Computed values

When thermal atomic layer deposition of Ir on Ir(111) using Ir(CH2CHCH2)(CO)3, O3 and H2, pulsed in that order (doses: 10 Pa for 2 s then 100 Pa for 10 s then 100 Pa for 10 s, with 5 s purges) is calculated with a mean-field microkinetic model on optB88-vdW//rev-vdW-DF2 (worse than guessing on published processes) (remark: this model missed its lab check; the model has no sink for the precursor's carbon, so any that stays limits growth; unlimited, CVD-like growth from an endless supply of gas, with solid C favoured), the net GPC (Ir, 300 °C) is 24 atoms/nm².